MS-PBEl predicts that Al3Rh4Sc (No. 47) (keeping the ScRh4Ga3 lattice) has a near-Fermi-level density of states (DOS, window half-width ≈ 0.2 eV) of 0.278 states/eV per atom.

MACE-MPA-0 (machine-learned potential) predicts that SnZnAg2S3Te (No. 8) has a min. optical phonon freq. at Γ (imag. as negative) of 40.29 cm-1.

MACE-MPA-0 (machine-learned potential) gives NiAs-type chromium(II) telluride an enthalpy of formation of -0.06 eV per atom.

CAM-B3LYP gives TaNi2LuO6 (No. 146) (remark: without LO-TO splitting) a highest phonon wavenumber at q = 0 (without LO–TO splitting) of 784 cm-1.

HSE06+D3 gives Bi3SbSeTe5 (No. 6) ((001) plane strained biaxially by -0.5%) a cell volume per atom of 32.9 A^3/atom.

GGA-PBEsol predicts that Fe2CoNi (P4/mmm) (-1.5% biaxial strain in the (110) plane) has a lattice constant a of 2.870 Å, a c lattice constant of 5.227 Å, a crystal density of 8.850 g/cm³, a mean NN distance of 2.391 Å, a shortest Fe nearest-neighbour distance of 2.390 Å and a distance from iron to the furthest atom in its first coordination sphere of 2.870 Å.

r²SCAN gives LiMg2La (Fm-3m) a cell volume per atom of 26.6 A^3/atom.

GGA-PBEsol gives HfCrF6 (No. 139) (AFM, alternating (001) planes) a largest on-site spin moment of 3.691 μB and an E − E(FM start) of -1.45 meV per Cr atom.

r²SCAN gives LiYbCu2P2 (P-3m1) a cell volume per atom of 14.7 A^3/atom.

r²SCAN predicts that InAl5N6 (No. 10) has a computed band gap of 4.20 eV.

r²SCAN gives TiAgScSe4 (No. 74) (keeping the ScAgZrSe4 lattice) (remark: doubtful: the gap is so narrow that the bands may be crossed or inverted) a computed band gap of 0.13 eV.

GFN1-xTB (tight binding) gives SnIr7 (No. 225) (uniaxially strained by +1.6% along [110]) a cell volume per atom of 15.0 A^3/atom.